Calculations on orthorhombic cobalt monophosphide with DFT (PBEsol) yield a mean density of states in a window of roughly ±0.2 eV centred on E_F of 0.512 states/eV per atom.